Calculations on an ordered alloy with Se substituting for 1 of 8 As atoms in GaAs (F-43m) (charge-neutral Ga8As7Se cell with F-43m symmetry, under [111] uniaxial tensile stress, remaining stresses zero) with r²SCAN yield a true stress σ at a tensile strain of 13.2% of 9.98 GPa, a true stress σ at a tensile strain of 13.8% of 10.1 GPa, a true stress σ at a tensile strain of 14.4% of 9.78 GPa and a true stress σ at a tensile strain of 15% of 9.41 GPa.
With RPBE, we obtain for ZnSe (F-43m) (in tension along [110], other stresses relaxed) a true stress σ at a tensile strain of 30% of 7.65 GPa.
Calculations on Sn (I41/amd) (β-Sn-type lattice, uniaxial tension in the [100] direction, transverse and shear stresses relaxed) with RPBE (remark: so low a stress is rough, and there may be a later peak; the structure may change to another form before the highest stress) yield a true stress σ at a tensile strain of 1.38% of 0.09 GPa and a true stress σ at a tensile strain of 1.75% of 0.10 GPa.
Calculations on BAs (F-43m) (under a constant hydrostatic pressure of 4 GPa, in tension along [100], other stresses relaxed, stress and strain counted from the hydrostatic state) with PBEsol yield a true stress σ at a tensile strain of 30% of 55.6 GPa, a true stress σ at a tensile strain of 32.5% of 55.5 GPa and a true stress σ at a tensile strain of 35% of 53.9 GPa.
With PBEsol, we obtain for TiO2 (P42/mnm) (rutile-type structure, in tension along [100], other stresses relaxed) a true stress σ at a tensile strain of 1% of 1.38 GPa.
Calculations on P (Cmce) (orthorhombic black phosphorus, a < c < b setting, relaxed uniaxial [001] tension) with r2SCAN+rVV10 yield a true stress σ at a tensile strain of 15% of 6.15 GPa, a true stress σ at a tensile strain of 17.5% of 6.93 GPa, a true stress σ at a tensile strain of 20% of 7.50 GPa, a true stress σ at a tensile strain of 22.5% of 8.05 GPa, a true stress σ at a tensile strain of 25% of 8.29 GPa and a true stress σ at a tensile strain of 27.5% of 8.47 GPa.
With RPBE, we obtain for Al2Pt (Fm-3m) (cubic fluorite phase, [211] tensile loading, zero lateral and shear stresses) (remark: past the first instability in r2SCAN) a true stress σ at a tensile strain of 7.5% of 6.62 GPa, a true stress σ at a tensile strain of 7.8% of 6.68 GPa, a true stress σ at a tensile strain of 8.8% of 6.43 GPa and a true stress σ at a tensile strain of 10% of 4.09 GPa.
With r²SCAN, we obtain for GeTe (R3m) (polar rhombohedral structure, uniaxial tension along [2-1-10], other stresses relaxed) a true stress σ at a tensile strain of 1% of 0.68 GPa and a true stress σ at a tensile strain of 2.5% of 1.66 GPa.
Calculations on WC (P-6m2) (WC-type phase, uniaxially strained normal to (10-10), no Poisson relaxation) with r²SCAN yield a true stress σ at a tensile strain of 18% of 74.1 GPa, a true stress σ at a tensile strain of 21% of 75.8 GPa, a true stress σ at a tensile strain of 24% of 74.7 GPa and a true stress σ at a tensile strain of 27% of 70.4 GPa.